Simulation summary

Formula  Symmetry  Theory  Calculated Eg^dir [eV]
C6H4BCl3N2Se  C2/m  HSE06+D3(BJ)  2.527